DFT results

Calculations on B2 Ga1 In3 P6 (#156) with PET-OMat-S+D3(BJ) (machine-learned potential) yield a lowest zone-centre optic mode frequency (negative when imaginary) of 30.09 1/cm. With r2SCAN, we obtain for In4AlAs5 (I-4m2) a lowest zone-centre optic mode frequency (negative when imaginary) of 46.27 1/cm. Calculations on Au1 Sb1 Sn1 (#198) with PET-OMat-S (machine-learned potential) yield a lowest zone-centre optic mode frequency (negative when imaginary) of 36.76 1/cm. With MACE-MPA-0 (machine-learned potential), we obtain for Mn1 Mo1 Ta8 (#2) (at a pressure of 2.5 GPa) a lowest zone-centre optic mode frequency (negative when imaginary) of 100.6 1/cm. With HSE06, we obtain for Ge2 Hf1 Nb2 Ti1 (#107) a lowest zone-centre optic mode frequency (negative when imaginary) of 104.0 1/cm. Calculations on Ag1 Ca1 Si2 Zn1 (#119) with HSE06 yield a lowest zone-centre optic mode frequency (negative when imaginary) of 93.15 1/cm. Calculations on F2 O6 P2 Zr1 (#164) (+2% equibiaxial strain in (0001)) with HSE06+D3(BJ) yield a lowest zone-centre optic mode frequency (negative when imaginary) of 63.73 1/cm. With PET-OMAD-S (machine-learned potential), we obtain for Pd2 Sn1 Ti1 (#123) a lowest zone-centre optic mode frequency (negative when imaginary) of 97.98 1/cm. Calculations on Ag2 Cu3 Ta1 (#99) with PBEsol yield a lowest zone-centre optic mode frequency (negative when imaginary) of 75.72 1/cm. Calculations on As1 Cu1 Te1 (#164) with HSE06 yield a lowest zone-centre optic mode frequency (negative when imaginary) of 39.87 1/cm. Calculations on Co4 Mo1 (#87) with PBEsol yield a lowest zone-centre optic mode frequency (negative when imaginary) of 186.2 1/cm. With HSE06, we obtain for MgAl2TiO6 (R3) a lowest zone-centre optic mode frequency (negative when imaginary) of 248.0 1/cm.